Simulation summary

r2SCAN+rVV10 run on single Ag atom adsorbed at the B step edge (triangular microfacet) of Zn(0001) (remark: this method missed its lab check on barriers) finished: migration barrier on the upper terrace, by hopping = 0.011 eV, barrier to adatom hopping along the ascending step edge, on the lower terrace side = 0.297 eV, descent saddle-point energy for the hop mechanism, relative to the upper-edge adsorption site = 0.072 eV, Schwoebel barrier for hopping over the step edge (descent saddle less terrace saddle) = -0.089 eV, step-descent barrier by exchange, from the upper step edge = 0.013 eV, Ehrlich–Schwoebel barrier for exchange (step-descent saddle energy minus terrace saddle energy) = -0.148 eV
LAK on r2SCAN geometries run on amorphous In-Ga-Zn-O (In:Ga:Zn = 1:3:2), O atom (bonded to 1 In, 1 Ga and 2 Zn at 1.91 to 2.16 Å), defect-free, quenched sample 8 (remark: such values missed their lab check; a learned potential made the glass) finished: oxygen-17 quadrupolar coupling C_Q = 3.23 MHz
DFT (r2SCAN) run on ZnTe, vacancy on the Te sublattice complexed with H in an interstitial position, charge +1, C2v symmetry, atom: the defect's H, with 2 Zn as neighbours finished: Zn–H–Zn bond angle = 145 deg
rev-vdW-DF2 run on β-Si3N4(0001) with 6.0 NH2/nm² and 6.0 NH/nm², band of the bend of CH bonded to two C and Ru (mixed with the C-C stretch of CH bonded to two C and Ru; the 3rd highest in wavenumber of 4 such; 2 modes per cell) at the reacting site after the step N-H* + RuCp2 → N-Ru(C5H5)* + CpH, 1.5 nm² cell (remark: such values missed their lab check in r2SCAN+rVV10; the product may have lower forms) finished: intensity-weighted centroid of the harmonic frequencies = 978 cm-1
RPBE on r2SCAN+rVV10 geometries run on a shorted capacitor of polar (Pca21) Hf0.5Zr0.5O2 (001) on Ti-ended TiN(111) and under Pd(111), 8 cation planes thick, ordered alloy, rock-salt TiN and fcc Pd strained to fit the film, abrupt single-domain model, polarization counted from cubic fluorite, at the top electrode (remark: the same calculation in r2SCAN+rVV10 missed its lab check; the top electrode is strained by up to 5.4%; includes any change in the interface's bonding) finished: change in electron Schottky barrier height on polarization reversal (P away from minus toward the electrode) = -1.22 eV
RPBE//rev-vdW-DF2 run on Ni(CH2CHCH2)Cp adsorbed on Ni/Si-terminated NiSi(111) precovered with 5.2 Cl per nm², 1.16 nm² cell (remark: the same calculation in rev-vdW-DF2 missed its lab check on clean surfaces; the search may have missed a lower arrangement of the layer) finished: E_f vs. gas-phase Ni(CH2CHCH2)Cp = 0.28 eV
r2SCAN+rVV10 run on fluorinated wurtzite ZnO(10-10) with 11.9 F per nm², C atom (in C3H9Si; bonded to 3 H and Si; one of 3 alike) of reacted SiMe3Cl (split into C3H9Si (on F) and Cl (on Zn)), coverage 0.75 per nm² (remark: the surface is metastable, as it has a lower form; other products may be lower) finished: bond length d(C-H) = 1.09 Å, bond length d(C-Si) = 1.85 Å, height along the surface normal, measured from the adsorbate-free slab's topmost heavy atom = 2.4 Å
r2SCAN molecular dynamics run on initially clean Ru(0001) surface with Cl at a coverage of 15.9 × 10¹⁴ cm⁻², recoil ejection of Cl from the surface, kick along the outward normal to the Cl atom, which has 1 Cl-Ru bond to the surface and is outermost, 0.76 nm² cell at 0 K, one trajectory after a recoil of 3.496 eV finished: height of the Cl atom above its initial position at 13.69 fs = 0.58 Å, height of the Cl atom above its initial position at 25.8 fs = 1.01 Å, height of the Cl atom above its initial position at 43.33 fs = 1.52 Å, height of the Cl atom above its initial position at 68.72 fs = 2.06 Å, height of the Cl atom above its initial position at 98.86 fs = 2.55 Å, height of the Cl atom above its initial position at 134.59 fs = 3.03 Å